crystal, space group, system, method, Mn magnetic moment at the saddle point [μB]
Re, "P6₃/mmc, #194", "vacancy-mediated migration of Mn, replacing rhenium, with a rhenium-site vacancy as its partner", RPBE on r2SCAN geometries, 1.69
Nb₄N₃, "I4/mmm, #139", "vacancy-mediated migration of Mn, replacing niobium, with a niobium-site vacancy as its partner", RPBE on r2SCAN geometries, 2.75